According to DFT (LDA), (Al, Mo)-codoped t-Hf0.5Zr0.5O2 (P42/nmc) with dopants on 12.5% and 6.25% of cation sites, respectively (stress-free, one quasi-random Hf13Zr13Al4Mo2O64 cell) (remark: the same calculation in r2SCAN+rVV10 missed its lab check; the tetragonal cell is distorted, and is tetragonal only on average) has a mean static permittivity (at fixed strain) of 29.8, a lowest principal static permittivity (at fixed strain) of 20.0, a middle principal static permittivity (at fixed strain) of 31.4 and a highest principal static permittivity (at fixed strain) of 38.1.